Calculated properties

formula, space group, system, theory, remark, energy of the overall reaction per atom removed [eV]
β-ZrF4 (-111) surface, -, "reaction Zr* + 4 F* + 2 CH4(g) → Zr vacancy + ZrF2(CH3)2(g) + 2 HF(g) at a top Zr atom (originally bonded to 6 F), surface unit cell of 1.80 nm²", ωB97M-V//r²SCAN+rVV10, r2SCAN+rVV10 missed its lab check on which materials etch, 7.51
(100) facet of HfF4, -, "reaction Hf* + 4 F* + 3 HNMe2(g) → Hf vacancy + HfF(NMe2)3(g) + 3 HF(g) at a top Hf atom (originally bonded to 6 F), surface unit cell of 1.52 nm²", HSE06-D3(BJ)//r²SCAN+rVV10, r2SCAN+rVV10 missed its lab check on which materials etch, 6.50
fluorinated bixbyite In2O3(111) with 3.4 F/nm², -, "reaction In* + 3 F* + Sn(acac)2(g) → In vacancy + InF2(acac)(g) + SnF(acac)(g) at a top In atom (originally bonded to 3 O and 3 F), surface unit cell of 1.78 nm²", HSE06-D3(BJ)//r²SCAN+rVV10, r2SCAN+rVV10 missed its lab check on which materials etch, 4.99
GaF3 in amorphous form, -, "reaction Ga* + 3 F* + HCl(g) → Ga vacancy + GaF2Cl(g) + HF(g) at a top Ga atom (originally bonded to 5 F), surface unit cell of 1.39 nm²", HSE06-D3(BJ)//r²SCAN+rVV10, r2SCAN+rVV10 missed its lab check on which materials etch; one site of one small amorphous model, 2.31
amorphous Al2O3 with 7.2 F per nm², -, "reaction Al* + 3 F* + 3 SiH4(g) → Al vacancy + AlH3(g) + 3 SiH3F(g) at a top Al atom (originally bonded to 2 O and 2 F), 1.11 nm² cell", ωB97M-V//r²SCAN+rVV10, "r2SCAN+rVV10 missed its lab check on which materials etch; one patch of a glass that a learned potential made; the surface is metastable, as it has a lower form", 4.90
bare (010) face of beta-phase Ga2O3, -, "reaction Ga* + 3 HCl(g) + NH3(g) → Ga vacancy holding 3 H + GaCl3(NH3)(g) at a top Ga atom (originally bonded to 3 O), surface unit cell of 1.37 nm²", rev-vdW-DF2//r²SCAN+rVV10, "not checked against measurements; the surface is metastable, as it has a lower form", -5.00
(0001) facet of LaF3, -, "reaction La* + 3 F* + Ga(NMe2)3(g) → La vacancy + LaF2(NMe2)(g) + GaF(NMe2)2(g) at a top La atom (originally bonded to 9 F), surface unit cell of 1.33 nm²", r²SCAN+rVV10, this method missed its lab check on which materials etch, 7.07
bulk crystalline AlF3, R-3c, etch reaction AlF3(s) + NH3(g) → AlF2(NH2)(g) + HF(g), r²SCAN+rVV10, -, 4.29
(100) facet of HfF4, -, "reaction Hf* + 4 F* + Htfac(g) → Hf vacancy + HfF3(tfac)(g) + HF(g) (tfac = trifluoroacetylacetonate) at a top Hf atom (originally bonded to 6 F), surface unit cell of 1.52 nm²", rev-vdW-DF2//r²SCAN+rVV10, r2SCAN+rVV10 missed its lab check on which materials etch, 2.63
(10-14) facet of NiCl2, -, "reaction Ni* + 2 Cl* + 2 Hhfac(g) → Ni vacancy + Ni(hfac)2(g) + 2 HCl(g) at a top Ni atom (originally bonded to 5 Cl), surface unit cell of 1.44 nm²", ωB97M-V//r²SCAN+rVV10, r2SCAN+rVV10 missed its lab check on which materials etch; a structure isn't fully relaxed; another spin state is close in energy, 2.83
"fluorinated m-HfO2(-111), F areal density 18.3 × 10¹⁴ cm⁻²", -, "reaction Hf* + 4 F* + 2 HCl(g) → Hf vacancy + HfF2Cl2(g) + 2 HF(g) at a top Hf atom (originally bonded to already come out onto the surface, 6.3 Å from its site, and has 6 F), rebuilt surface geometry, in-plane cell area 1.31 nm²", rev-vdW-DF2//r²SCAN+rVV10, "r2SCAN+rVV10 missed its lab check on which materials etch; the surface has many rebuilt forms, and lower ones may exist; the surface is metastable, as it has a lower form", 2.66
bulk crystalline MgCl2, R-3m, etch reaction MgCl2(s) + CH3CN(g) → MgCl2(CH3CN)(g), r²SCAN+rVV10, -, 1.57
bulk crystalline SnF4, I4/mmm, etch reaction SnF4(s) + CH3OH(g) → SnF3(OCH3)(g) + HF(g), HSE06-D3(BJ)//r²SCAN+rVV10, only r2SCAN+rVV10 has a lab check's verdict, 1.94
(10-14) facet of CoCl2, -, "reaction Co* + 2 Cl* + 2 CO(g) → Co vacancy + CoCl2(CO)2(g) at a top Co atom (originally bonded to 5 Cl), surface unit cell of 1.49 nm²", r²SCAN+rVV10, not checked against measurements; another spin state is close in energy, 0.89
"NiO (100) surface, no adsorbates", -, "reaction Ni* + 2 CH3OH(g) → Ni vacancy holding 2 H + Ni(OCH3)2(g) at a top Ni atom (originally bonded to 5 O), surface unit cell of 1.38 nm²", r²SCAN+rVV10, this method missed its lab check on which materials etch, 2.09
bulk crystalline ZnF2, P42/mnm, etch reaction ZnF2(s) + 2 CO(g) → ZnF2(CO)2(g), HSE06-D3(BJ)//r²SCAN+rVV10, only r2SCAN+rVV10 has a lab check's verdict, 2.15
ScF3(100) (6-fold coordinated site), -, "reaction Sc* + 3 F* + 2 HCl(g) → Sc vacancy + ScFCl2(g) + 2 HF(g) at a top Sc atom (originally bonded to 6 F), surface unit cell of 1.62 nm²", ωB97M-V//r²SCAN+rVV10, r2SCAN+rVV10 missed its lab check on which materials etch; includes a rearrangement of the surface; the vacancy's form may be peculiar to r2SCAN+rVV10, 4.83
bulk ZnCl2, Pna21, etch reaction ZnCl2(s) + CO(g) → ZnCl2(CO)(g), RPBE//r²SCAN+rVV10, only r2SCAN+rVV10 has a lab check's verdict, 0.43
bulk crystalline CuCl2, C2/m, etch reaction CuCl2(s) + 2 THF(g) → CuCl2(THF)2(g), rev-vdW-DF2//r²SCAN+rVV10, only r2SCAN+rVV10 has a lab check's verdict, 0.35
(10-14) facet of MnCl2, -, "reaction Mn* + 2 Cl* + CO(g) → Mn vacancy + MnCl2(CO)(g) at a top Mn atom (originally bonded to 5 Cl), surface unit cell of 1.58 nm²", rev-vdW-DF2//r²SCAN+rVV10, not checked against measurements, 1.94
fluorinated (10-10) facet of wurtzite-phase ZnO carrying 11.9 F per square nanometre, -, "reaction Zn* + 2 F* + 2 CH3SH(g) → Zn vacancy + Zn(SCH3)2(g) + 2 HF(g) at a top Zn atom (originally bonded to 4 F and 1 O), surface unit cell of 1.34 nm²", HSE06-D3(BJ)//r²SCAN+rVV10, "r2SCAN+rVV10 missed its lab check on which materials etch; the surface is metastable, as it has a lower form", 2.05
"amorphous-phase HfO2, θ(F) = 6.7 nm⁻²", -, "reaction Hf* + 4 F* + 3 Sn(acac)2(g) → Hf vacancy + HfF(acac)3(g) + 3 SnF(acac)(g) at a top Hf atom (originally bonded to 5 F and 1 O), surface unit cell of 1.19 nm²", RPBE//r²SCAN+rVV10, "r2SCAN+rVV10 missed its lab check on which materials etch; one patch of a glass that a learned potential made; the surface is metastable, as it has a lower form", 0.79
β-PbF2 (111) surface, -, "reaction Pb* + 2 F* + Sn(acac)2(g) → Pb vacancy + PbF(acac)(g) + SnF(acac)(g) at a top Pb atom (originally bonded to 7 F), surface unit cell of 1.35 nm²", HSE06-D3(BJ)//r²SCAN+rVV10, r2SCAN+rVV10 missed its lab check on which materials etch; the vacancy's form may be peculiar to r2SCAN+rVV10, 2.59